Simulation summary

Q: What does r2SCAN+rVV10 give for the reaction OH* + H2O2 → OOH* + H2O (surface group's replacement) on anatase TiO₂(001) with a terminal hydroxyl coverage of 4.7 OH/nm² (surface cell area 1.28 nm²)?
A: The qB(reacting Ti, TS) is 2.32 e and the qB(reacting H, TS) is 0.64 e.